DFT-PBEsol run on theta-tantalum nitride, neutral missing tantalum atom, nitrogen-rich, 36 atoms/cell finished: E_f = 1.1 eV